First-principles data

AlZnBa [Cmcm, #63], (010)-oriented surface, terminated by Ba over Zn by r2SCAN+rVV10 → γ_surf 0.22 J/m²
Sr2YSbO6 [R-3], (10-14) surface, ending in O over O and Sr2YSbO2 by r2SCAN → γ_surf 1.31 J/m²
Ag6SiF12 [R-3], (11-20) surface, ending in AgF over Ag by r2SCAN → γ_surf 0.29 J/m²
bismuth pentafluoride (BiF5) [I4/m, #87], (210)-oriented surface, terminated by 2 F (out of BiF5) over BiF3 (out of BiF5) and BiF5 by r2SCAN+rVV10 → γ_surf 0.18 J/m²
C10H8CoN2S2 [C2/c, #15], (001)-oriented surface, terminated by H (out of CHS) over H, C, CS (out of CHS) and C by r2SCAN+rVV10 → γ_surf 0.13 J/m²
Nb2S9 [P-1, #2], (10-1)-oriented surface, terminated by S over S, S, S, S, S and 2 S by r2SCAN+rVV10 → γ_surf 0.17 J/m²
calcium magnesium metasilicate (CaMgSi2O6) [C2/c, #15], (010)-oriented surface, terminated by Mg over 2 O by r2SCAN → γ_surf 1.13 J/m²
Magnéli phase V5O9 [P-1, #2], (10-1)-oriented surface, terminated by O over O, O and 2 V by r2SCAN → γ_surf 1.11 J/m²
BePd2 [I4/mmm, #139], (101)-oriented surface, terminated by Pd over Be by r2SCAN → γ_surf 1.93 J/m²
magnesium hexafluorostannate (MgSnF6) [R-3, #148], (10-14)-oriented surface, terminated by half a plane of F over half a plane of F and MgSnF2 by r2SCAN → γ_surf 0.82 J/m²
YPdZn [Pnma], (100) surface, ending in Y over Zn by r2SCAN → γ_surf 1.38 J/m²
Rh4LaSr [F-43m, #216], (100)-oriented surface, terminated by half a plane of Sr over 2 Rh by r2SCAN → γ_surf 1.49 J/m²
PdY6Te2 [Pnma, #62], (101)-oriented surface, terminated by Y over Y and Y by r2SCAN+rVV10 → γ_surf 1.06 J/m²
Cu4SiP8 [I41/a, #88], (100)-oriented surface, terminated by P over Cu by r2SCAN → γ_surf 0.82 J/m²
EuNaAsS4 [Ama2, #40], (120)-oriented surface, terminated by half a plane of S over half a plane of EuS2, half a plane of S and As by r2SCAN → γ_surf 0.33 J/m²
MgLi2Br4 [Cmmm, #65], (201)-oriented surface, terminated by MgLi2Br4 over MgLi2Br4 by r2SCAN → γ_surf 0.17 J/m²
norsethite barium magnesium carbonate [R-3m, #166], (01-12)-oriented surface, terminated by O over C, 2 O and BaMg by r2SCAN → γ_surf 0.70 J/m²
La2PtO2 [I4/mmm], (103) surface, ending in O over La by r2SCAN → γ_surf 0.68 J/m²
MoB [I41/amd], (103) surface, ending in Mo over Mo and B by r2SCAN → γ_surf 3.41 J/m²
Ti4CrC5 [R-3m], (10-11) surface, ending in half a plane of Ti over half a plane of C, Ti, C, half a plane of Ti and C by r2SCAN → γ_surf 3.30 J/m²
Ag2MgSnS4 [P-42m], (001) surface, ending in half a plane of Ag over 2 S by r2SCAN → γ_surf 0.31 J/m²
chromium dioxide (CrO2) [Pnma, #62], (001)-oriented surface, terminated by 2 O over Cr by r2SCAN → γ_surf 0.80 J/m²
Bi2Ir [P21/c, #14], (001)-oriented surface, terminated by Bi over Bi and Ir by r2SCAN+rVV10 → γ_surf 1.08 J/m²
Mg24Ho5 [I-43m, #217], (100)-oriented surface, terminated by 2 Mg over 2 Ho by r2SCAN → γ_surf 0.99 J/m²
manganosite (manganese monoxide), (210)-oriented surface, terminated by MnO over MnO by r2SCAN+U → γ_surf 1.20 J/m²
ZnBaAsF [P4/nmm, #129], (101)-oriented surface, terminated by Ba over ZnF by r2SCAN → γ_surf 0.64 J/m²
beta1-Cu3Al [Fm-3m], (110) surface, ending in Cu3Al over Cu3Al by r2SCAN → γ_surf 1.59 J/m²
Cu3Y3Sb4 [I-43d, #220], (110)-oriented surface, terminated by half a plane of Sb over YCu by r2SCAN → γ_surf 1.11 J/m²
V3SiC [Cmcm, #63], (010)-oriented surface, terminated by half a plane of Si over 2 V by r2SCAN → γ_surf 2.63 J/m²
SnBa2 [Pnma, #62], (001)-oriented surface, terminated by Ba over Sn by r2SCAN → γ_surf 0.45 J/m²
Ti2CrS6 [C2/m, #12], (10-1)-oriented surface, terminated by S over S, Ti and S by r2SCAN+rVV10 → γ_surf 0.29 J/m²
Zn2AuPd [P4/mmm, #123], (001)-oriented surface, terminated by half a plane of Au over Zn by r2SCAN → γ_surf 1.21 J/m²